First-principles data

| Compound | Space group | Case | Method | Work function [eV] |
|---|---|---|---|---|
| L12 Fe3Ni | Pm-3m | (111) surface, 8.0 Å film | GGA-PBEsol | 5.12 |